Calculated properties

a Si vacancy near the interface of SiO2 on 4H-SiC(1-100), 1.9 Å into the 4H-SiC from interface 1, at a site bonded to 4 C; HISS (remark: one site in one model; a metastable level in HSE06; the same calculation in HSE06 missed its lab check); E(-1/-2) − E$_{V}$ in terms of the 4H-SiC valence band edge 2.89 eV
C at an interstitial site near the interface between (0001)-oriented 4H-SiC and its Al$_{2}$O$_{3}$ overlayer, 0.5 Å into the amorphous Al$_{2}$O$_{3}$ from interface 2, the C face, (000$\bar{1}$), of 4H-SiC against Al$_{2}$O$_{3}$, bonded to 1 C + 3 Si at charge +2, bonded to 2 Al + 1 C + 1 Si at charge -4; HISS (remark: one site in one model; a metastable level in HSE06; includes a wider rearrangement of the stack; involves a charge that breaks a bond of the interface's own; not converged with the cell's size; the same calculation in HSE06 missed its lab check); E(0/-1) − E$_{V}$ in terms of the 4H-SiC valence band edge 2.29 eV; E(-1/-2) − E$_{V}$ in terms of the 4H-SiC valence band edge 1.39 eV